Calculated properties

At the DFT-HSE06 level, NaTe2O4Cl [No. 123] shows a computed smallest direct gap of 2.50 eV. According to DFT-HSE06, Ca3Zr2Nb2N8 [C2] has a computed smallest direct gap of 2.42 eV. According to DFT-HSE06, Zn3LaP3 [No. 194] has a computed smallest direct gap of 1.74 eV. At the DFT-r2SCAN level, MoBa2O5 [No. 62] shows a computed smallest direct gap of 2.56 eV.